Simulation summary

[LAK + Landauer transport] interstitial H at the (211) twin boundary in θ-CuAl2, 1.36 solute atoms per nm² (remark: the same calculation in r2SCAN missed its lab check on pure metals' clean boundaries; may include another fault beside the boundary; may not be converged): solute-induced increase in specific grain boundary resistance = 0.037 fΩ m², specific resistance = 0.985 fΩ m², mean probability of electron backscattering at the interface = 47.9 %, G/A (Landauer) = 0.4861 ×10¹⁵ S/m²
[r2SCAN] monoclinic hafnium dioxide, vacant Hf site, spin state with total moment 1 μB for defect charge -1 and 0 μB for defect charge -2, metastable form of the defect at charge -2 (remark: one charge is never the lowest (negative U); such values missed their lab check): Franck–Condon shift dFC in charge state -2, from the geometry of charge state -1 = 1.77 eV
[r2SCAN+rVV10] wurtzite-type GaN with magnesium substituted on 12.5% and zirconium on 12.5% of the cation sites, zero pressure, single Ga36Mg6Zr6N48 SQS realization, lowest switching path found with all atoms free to move independently, 48 f.u.: volume per cation at the transition state = 24.38 Å3, axial ratio c/a of the saddle-point configuration = 1.601, calculated electronic band gap (at the transition state) = 1.92 eV
[rev-vdW-DF2] TiO2(101) (anatase, clean surface), ordered monolayer of the amine C6H7N (R-NH2 → RNH2*, R = phenyl) (remark: this kind of calculation missed its lab check): energetically most favorable coverage on a per-molecule basis (out of 2.58, 3.45 and 5.17) = 2.58 molecules/nm²